When vacancy-assisted Ag migration in NiSi (nickel monosilicide) (Pnma) (at a Ni lattice site with a paired Ni vacancy, cell axes ordered b < a < c) is calculated with PBEsol on r²SCAN geometries (remark: not checked against measurements), the impurity–vacancy binding energy (positive if attractive) is 0.24 eV.
We ran PBE0-D3(BJ) on the gas-phase reaction Zr(SiMe3)4 → Zr(SiMe3)3 + SiMe3 (remark: not checked against measurements) and found that its bond dissociation energy at 298 K (as an enthalpy) is 232.1 kJ/mol and its molar reaction entropy Δ_rS_m at 298 K and 1 bar is 183 J/(mol K).
We ran a collision-limit estimate on PBE0-D3(BJ) on the gas-phase reaction SnCl4(py) → SnCl4 + pyridine (py: pyridine) (remark: not checked against measurements) and found that its log10 of an upper bound on the high-pressure rate constant in s⁻¹ at 200 °C is 10.8, its log10 of an upper bound on the high-pressure rate constant in s⁻¹ at 300 °C is 12.1 and its log10 of an upper bound on the high-pressure rate constant in s⁻¹ at 400 °C is 12.9.
When a substitutional P impurity at the Y site in rhombohedral yttrium oxyfluoride is calculated with r2SCAN, the Bader charge on P for defect charge state q = +2 is 3.87 e and the Bader charge on P for defect charge state q = 0 is 2.31 e.
When the gas-phase dissociative ionization e⁻ + InMe2(GeH3) → InMe(GeH3) + CH3⁺ + 2 e⁻ is calculated with B2GP-PLYP-D3(BJ)//ωB97X-D3(BJ) (remark: not checked against measurements), the thermodynamic threshold (T = 0 K) is 12.36 eV.
We ran rev-vdW-DF2//r²SCAN+rVV10 on the ligand transfer F* + BCl3 → Cl* + BFCl2, which hands Cl to a top Zr atom (originally bonded to 5 F and 3 O; already with 2 Cl in place of as many F) on fluorinated (-111) surface of monoclinic ZrO2 with 18.0 F atoms per nm² (1.33 nm² surface cell) (remark: not checked against measurements; the starting surface has a lower form; the surface is metastable, as it has a lower form) and found that its ΔE_ads before reaction (negative if bound) is -0.39 eV.
When the dissociation of IrF6⁻ into IrF5⁻ and F in the gas phase is calculated with ωB97M-V//ωB97X-D3(BJ) (remark: not checked against measurements; far from the other functionals; includes a large, rough spin-orbit shift), the ΔE_diss(0 K) is 3.79 eV.
When the reaction [Ru(H2O)6]³⁺ + C4H4O5²⁻ ⇌ [Ru(C4H4O5)(H2O)4]⁺ + 2 H2O in aqueous solution (ligand, in any protonation state: L-malate) is calculated with LC-ωPBE-D3(BJ)/SMD//B3LYP-D4 with no outer waters (remark: the same calculation in ωB97M-V/SMD missed its lab check; the method's mean absolute error on like measurements is 8.8 log units), the decadic logarithm of the complexation constant at 25 °C is 28.2.